Calculated properties

r2SCAN meta-GGA gives potassium incorporated on the zinc sublattice in cubic ZnS a Bader charge on K for defect charge state q = +1 of 0.79 e and a Bader charge on K for defect charge state q = -1 of 0.75 e.
HSE06 hybrid DFT gives Sn on In's site next to a vacancy of In in bixbyite In2O3 [Ia-3] (on the In site with 6 O neighbours at a mean 2.18 Å and the In site with 6 O neighbours at a mean 2.19 Å, net spin 2 μB at charge +2 and 1 μB at charge +1) (remark: such values missed their lab check) a PL FWHM (0 K, electron capture, initial charge +2) of 0.48 eV.
B2GP-PLYP-D3(BJ)//ωB97X-D3(BJ) predicts that the gas-phase ion-pair formation e⁻ + ScCl3(NMe3) → ScCl2(NMe3)⁺ + Cl⁻ + e⁻ (remark: not checked against measurements) has a 0 K thermochemical threshold energy of 7.79 eV.
HSE06 hybrid DFT gives Fe on Ga's site next to Si on Ga's site in β-Ga2O3 [C2/m] (charge +1, spin 5/2, on the Ga site with 4 O at a mean 1.84 Å and the Ga site with 6 O at a mean 2.00 Å, about Cs symmetry, nucleus: Ga with 4 O at 1.83 to 1.86 Å, 3.28 Å from the atom with the most spin, mean of 2 alike) an e²qQ/h for ⁶⁹Ga of 13.4 MHz, a η_EFG of 0.42, a ∫(ρ↑ − ρ↓) dV over the atom's Voronoi cell of 0.005 electrons, an atomic s spin population ρs (PAW sphere) of 0.001 electrons, a PAW-sphere p spin population of the atom of 0.003 electrons and a d-projected spin magnetization within the atom's PAW sphere of 0.002 electrons.
HSE06 hybrid DFT gives (Sc, V) co-doped monoclinic Hf0.5Zr0.5O2 (P21/c) with 9.38% Sc and 9.38% V on the cation sites (0 GPa, Hf13Zr13Sc3V3O64 quasirandom supercell, single configuration) (remark: not checked against measurements) a pseudocubic short-axis length of 5.106 Å, a bpc (apc ≤ bpc ≤ cpc) of 5.128 Å and a longest cell edge in the pseudocubic setting of 5.342 Å.
LAK on r2SCAN geometries gives an O atom (bonded to 4 Ga; to 3 Ga without the defect; 2.53 Å from the defect) at an O vacancy with one H 2.4 Å away (charge -1; as H on metal; the missing O was bonded to 3 Ga; the metals nearest to the vacant site are Ga at 1.5 Å, Ga at 1.7 Å, Ga at 2.1 Å, Ga at 3.1 Å and Zn at 3.4 Å) in amorphous Ga-Zn-O with Ga:Zn = 5:1 (remark: such values missed their lab check; a learned potential made the glass; metals trap two of the electrons) a ¹⁷O quadrupole coupling constant (C_Q) of 1.47 MHz.
HSE06 hybrid DFT gives a Mn-on-Ga substitution next to an As-on-N substitution (Mn_Ga–As_N) in wurtzite gallium nitride (charge +2, spin 1, about C3v symmetry, nucleus: Ga with 4 N at 1.94 to 1.98 Å, 4.75 Å from the atom with the most spin) (remark: the isotropic part lacks core polarization) a ⁶⁹Ga isotropic hyperfine coupling of 2.62 MHz and a b(⁶⁹Ga) (axial hf term, A∥ = a + 2b) of 0.53 MHz.
PBEsol at r2SCAN's lattice predicts that an O-on-P substitution next to a C-on-P substitution (O_P–C_P) in cubic indium phosphide [F-43m] (charge 0, Cs symmetry, local vibrational mode: the 3rd highest of 6, mainly a stretch of In-C) (remark: the structure may be metastable in r2SCAN) has a harmonic vibrational frequency (64-site supercell, single k-point) of 475 cm^-1.
r2SCAN+rVV10 predicts that polar orthorhombic (Pca21) Hf0.25Zr0.75O2 with Si on 6.25% of the cation sites (stress-free, one quasi-random Zr23Hf7Si2O64 cell, single domain, axis 1 the long one and 3 along the polarization as counted from fluorite) (remark: not checked against measurements; a more distorted form of the stress-free polar phase is lower) has a 33 component of the piezoelectric stress tensor e of -2.08 C/m², a 31 component of the piezoelectric stress tensor e of -2.12 C/m², a 32 component of the piezoelectric stress tensor e of -1.80 C/m², a 15 component of the piezoelectric stress tensor e of -0.44 C/m² and a 24 component of the piezoelectric stress tensor e of 0.95 C/m².
r2SCAN meta-GGA predicts that a Cr-on-Ga substitution (Cr_Ga) in zinc-blende gallium phosphide (charge state -1, 4 unpaired electrons) (remark: rough, as its electronic state depends on the k-points) has an on-site IFC of Cr (softest axis) of 9.3 eV/Å², an intermediate principal on-site spring constant k_mid of chromium of 10.3 eV/Å² and an on-site force constant of Cr along the stiffest direction of 10.4 eV/Å².
DFT-LDA gives antipolar orthorhombic (Pbca) ZrO2 with Mg on 6.25% of the cation sites and W on 6.25% of the cation sites (stress-free, one quasi-random Zr28Mg2W2O64 cell) (remark: not checked against measurements) a pseudocubic short-axis length of 4.965 Å, a bpc (apc ≤ bpc ≤ cpc) of 5.016 Å and a longest cell edge in the pseudocubic setting of 5.188 Å.
ωB97M-V//ωB97X-D3(BJ) predicts that the gas-phase ligand exchange Cu(acac)2 + SiCl4 → Cu(acac)Cl + SiCl3OC(CH3)(CHC(CH3)(O)) (acac: acetylacetonate) has an Eckart transmission coefficient for the highest-energy transition state at 100 °C of 1, an Eckart transmission coefficient for the highest-energy transition state at 200 °C of 1, an Eckart transmission coefficient for the highest-energy transition state at 300 °C of 1 and an Eckart transmission coefficient for the highest-energy transition state at 400 °C of 1.
HSE06 hybrid DFT predicts that a P-on-Si substitution next to a La-on-Hf substitution (P_Si–La_Hf) in zircon-type hafnium silicate (charge +1, spin 1/2, about C2v symmetry, nucleus: O with 1 Si at 1.62 Å, 1 Hf at 2.15 Å and 1 La at 2.43 Å, with the most spin, mean of 2 alike) has an isotropic part of the ¹⁷O hyperfine tensor of -12.9 MHz, an anisotropic part b of the ¹⁷O hyperfine interaction (A∥ = a_iso + 2b) of -28.3 MHz, a nuclear quadrupole coupling constant of ¹⁷O of 4.03 MHz, a η_EFG of 0.61, a ∫(ρ↑ − ρ↓) dV over the atom's Voronoi cell of 0.168 electrons and an atomic s spin population ρs (PAW sphere) of 0.003 electrons.
DD-PBE0 on HSE06 geometries predicts that a Nb-on-Hf substitution next to a Ca-on-Hf substitution (Nb_Hf–Ca_Hf) in monoclinic hafnium oxide (charge 0, spin 1/2, about C1 symmetry, nucleus: Hf with 7 O at 2.04 to 2.22 Å, 2.21 Å from the atom with the most spin) (remark: this charge is never the stable one; the isotropic part lacks core polarization) has a ¹⁷⁷Hf isotropic hyperfine parameter a_iso of -14.9 MHz and a dipolar ¹⁷⁷Hf hyperfine coupling constant T (A∥ = a_iso + 2T) of -0.65 MHz.
DLPNO-CCSD(T)/CBS//B3LYP-D4 plus ωB97M-V/SMD solvation predicts that aqueous-phase silicon–oxygen bond cleavage by HF with participation of H3O⁺ in hydrogen silsesquioxane modeled as the SiH(OH)2–OSiH3 cluster (3 more waters included explicitly, 1 mol dm⁻³ etchant with its components already associated, proceeds associatively) (remark: this method missed its lab check) has a complexation free energy at 25 °C (reactant complex minus separated reactants) of 24.3 kJ mol⁻¹.
LAK on r2SCAN geometries predicts that an O atom (neighbours Ga at 1.85 Å (which has 4 O), Ga at 1.88 Å (5 O), In at 2.00 Å (5 O); 2.44 Å from the defect) at interstitial H (charge -1; as H on metal; nearest metals Ga at 1.8 Å, In at 2.1 Å, In at 2.3 Å, In at 3.0 Å and Ga at 3.3 Å) in amorphous In-Ga-O with In:Ga = 1:1 (remark: such values missed their lab check; a learned potential made the glass; usually not the lowest form at this charge) has a ¹⁷O quadrupole coupling constant (C_Q) of 4.42 MHz and a quadrupolar asymmetry of 0.26.
r2SCAN meta-GGA gives an O atom (bonded to 1 Ga and 3 Zn; 3.53 Å from the defect) at an O vacancy (charge 0; the missing O was bonded to 1 Ga and 2 Zn; nearest metals Ga at 1.5 Å, Zn at 1.5 Å, Zn at 2.1 Å, Ga at 3.2 Å and Zn at 3.4 Å) in amorphous Ga-Zn-O with Ga:Zn = 1:2 (remark: such values missed their lab check; a learned potential made the glass) a ¹⁷O quadrupole coupling constant (C_Q) of 3.43 MHz and a quadrupolar asymmetry of 0.64.
DFT (PBEsol) gives a single Na adatom on monolayer MoTe2 (remark: the same calculation in r2SCAN+rVV10 missed its lab check on barriers) an adatom migration barrier for hopping in the most favourable direction of 0.079 eV.
HSE06 at r2SCAN's lattice predicts that Be on Ga's site next to Se on As's site in zinc-blende GaAs [F-43m] (charge 0, C3v symmetry, local vibrational mode: the 2nd highest of 2) has a harmonic vibrational frequency (64-site supercell, single k-point) of 390 cm^-1.
r2SCAN meta-GGA predicts that a Ti-on-W substitution (Ti_W) in 2H-tungsten disulfide [P6_3/mmc] (spin magnetic moments of 0 and 1 μB in charge states 0 and -1, respectively) (remark: such values missed their lab check) has a lattice relaxation energy in charge state 0, starting from the relaxed structure of charge state -1 of 0.01 eV, a SHR in charge state 0, from the geometry of charge state -1 of 0.21, an effective vibrational quantum ħΩ at charge 0 along the generalized coordinate Q between charge states 0 and -1 of 25 meV, a lattice relaxation energy in charge state -1, starting from the relaxed structure of charge state 0 of 0.01 eV, a SHR in charge state -1, from the geometry of charge state 0 of 0.21 and an effective vibrational quantum ħΩ at charge -1 along the generalized coordinate Q between charge states 0 and -1 of 25 meV.
RPBE//rev-vdW-DF2 gives the surface reaction Al(CH3)3(a) → Al(CH3)2(a) + CH3(a) on Al-terminated θ-CuAl2(001) in the presence of preadsorbed I (6.8 atoms nm⁻²) (slab cell with a surface area of 1.46 nm²) (remark: the surface itself rearranges; the layer rearranges into a higher form than its reference, and a lower one may exist; only an estimate, as no saddle converged; it binds differently on the clean surface) a transition-state destabilization relative to the clean surface, both energies referenced to the gas (positive = less stable) of 1.31 eV.
harmonic transition-state theory on r2SCAN+rVV10//rev-vdW-DF2 gives cyclo[C(CH3)(O)CHCHCHCH]* dissociating to (MeCp)* + O* on rhodium(100) (remark: the same calculation in rev-vdW-DF2 missed its lab check on barriers) a log10 k_fwd (s⁻¹) at 200 °C of 5.9, a log10 k_fwd (s⁻¹) at 300 °C of 7.3, a log10 k_fwd (s⁻¹) at 400 °C of 8.2 and a log10 of the backward rate constant in site⁻¹ s⁻¹ at 300 °C and unit coverages of -1.8.
ωB97M-V//r2SCAN+rVV10 gives the reaction SiCl4(g) + H* → SiCl3* + HCl(g) (exchange with a surface group; the two bonds swap partners) at a surface Sn atom next to Ge on H-covered Ge(001)-2×1 (2.56 nm² cell) (remark: not checked against measurements) an energy of the separated products relative to the separated reactants of 0.23 eV.
HSE06 hybrid DFT predicts that an O atom (bonded to 1 Si at 1.62 Å and 2 Hf at 2.21 to 2.30 Å; 2.2 Å from the defect's centre; 5.3 Å into the amorphous HfSiO4 from the interface) at an O vacancy (charge 0; 5.7 Å into the amorphous HfSiO4 from the interface) in a stack of HfSiO4-on-silicon system with (001) substrate orientation (remark: one small model of the interface) has an oxygen partial atomic charge (IAO scheme, ground state) of -0.89 e.
r2SCAN+rVV10 gives a single Ni atom adsorbed on the Pt(111) surface at a biaxial tensile strain of 3% (remark: not checked against measurements; the slab's magnetism may be an artefact) an adatom migration barrier for hopping in the most favourable direction of 0.238 eV.
r2SCAN+rVV10 gives an antiparallel bilayer of H-WTe2 on GaS with its upper layer shifted 7/12 of the cell's long diagonal from AbbA AcA stacking (bottom-up site labels, anion sites upper case, layers lattice-matched by strain, AbbA BaB located at 1/3) (remark: not checked against measurements) a stacking energy relative to AbbA BaB of 20.07 meV per unit cell, a distance from the top atomic plane of the lower layer to the bottom atomic plane of the upper layer of 3.513 Å and a potential step (top vacuum minus bottom vacuum) of -20.4 mV.
r2SCAN+rVV10 gives the reaction Al* + 3 F* + 2 HNMe2(g) → Al vacancy + AlF(NMe2)2(g) + 2 HF(g) at a top Al atom (originally bonded to 6 F) on six-coordinate site of α-AlF3(01-12) (1.92 nm² slab cell) (remark: this method missed its lab check on which materials etch) an overall reaction energy, normalized per atom removed of 7.77 eV.
r2SCAN meta-GGA gives a vacancy of C next to interstitial H in C [Fd-3m] (net spin 2 μB at charge -1 and 1 μB at charge -2) (remark: such energies were too low in their lab check) a vertical PL energy, conduction band electron captured by the defect at q = -1 of 0.37 eV, a vertical electron photoionization energy of the defect in charge state -2 of 0.63 eV, a vertical PL energy, valence band hole captured by the defect at q = -2 of 3.73 eV and a vertical optical transition energy for hole ionization at q = -1 of 3.99 eV.
rev-vdW-DF2//r2SCAN+rVV10 gives the reaction F* + SiMe3* → SiMe3F (ligand's removal by a reducing agent's fragment; following SiMe3F → SiMe3* + F*; the grafted Si is bonded to three Co of the surface) on bare Co(0001) facet (in-plane supercell area 0.84 nm²) (remark: not checked against measurements) a ΔE_rxn (separated products) of -0.01 eV.
optB88-vdW on rev-vdW-DF2 geometries predicts that an ordered monolayer of the carboxylic acid C7H5F9O2 (R-COOH → RCOO* + ½ H2, R = 1H,1H,2H,2H-perfluorohexyl) on bare RuAl(110) (remark: this kind of calculation missed its lab check; r2SCAN+rVV10's magnetism here may be an artefact) has a grafting density giving the lowest per-molecule energy (of 2.28, 2.66 and 3.19) of 3.19 molecules/nm².
ωB97M-V//r2SCAN+rVV10 predicts that clean GaSb(110) with adsorbed CO (not dissociated, surface concentration 0.63E14 cm-2) (remark: the same calculation in r2SCAN+rVV10 missed its lab check) has an E_ads (negative for stable adsorption) of -0.32 eV.
RPBE at r2SCAN's lattice predicts that a N monovacancy next to an Al-on-Si substitution (V_N–Al_Si) in sinoite (disilicon dinitride oxide) (charge 0, C1 symmetry, atom: the defect's Al, with 1 O and 2 N as neighbours) has an Einstein frequency along the stiffest axis (all other atoms fixed) of 619 cm^-1.